Computed values

Q: What does a mean-field microkinetic model on rev-vdW-DF2 (worse than guessing on published processes) give for thermal ALD of Ru on Ru(0001) using RuH$_{2}$(PF$_{3}$)$_{4}$ and N$_{2}$O (doses: 10 Pa for 2 s then 100 Pa for 10 s, with 5 s purges) (remark: this model missed its lab check; no growth of Ru, with solid RuO2 favoured; that may be false, as this functional puts deposition too far uphill)?
A: The net GPC (Ru, 300 °C) is 0.00 atoms/nm² and the net GPC (Ru, 400 °C) is 0.00 atoms/nm².